Calculated properties

the RPA on a second structure type (on r2SCAN's orbitals) run on B4 magnesium selenide, type: rock salt finished: relative energy of the rock-salt form by the RPA = -7 meV per atom
the RPA on a second structure type (on r2SCAN's orbitals) run on lithium astatide in P6_3mc finished: relative energy of the rock-salt form by the RPA = 1 meV per atom, absolute RPA energy difference from the rock-salt form = 1 meV per atom
the RPA on a second structure type (on r2SCAN's orbitals) run on MgPo in F-43m, type: rock salt finished: relative energy of the rock-salt form by the RPA = 38 meV per atom, absolute RPA energy difference from the rock-salt form = 38 meV per atom